PBEsol predicts that the (110) surface of TaNbCrFe (P4mm) (8.6 Å film) has a surface formation energy of 2.84 J/m².

PBEsol gives MgRb2Cl2I2(100) surface (I4/mmm) (t_film = 5.1 Å) an IP of 5.77 eV.

AM05 gives Ca substituting for Sc (site 2 of 2) in ScInN2 (P3m1) (1 in 8) (remark: doubtful: the moment doesn't fit the electron count, so bands are partly filled on this k-mesh) a total spin moment per cell of 0.871 μ_B and a max. atomic spin moment ms of 0.134 μ_B.

HSE06 gives AuAsTe(100) surface (C2/m) (t_film = 22.9 Å) a calculated bandgap energy of 0.00 eV.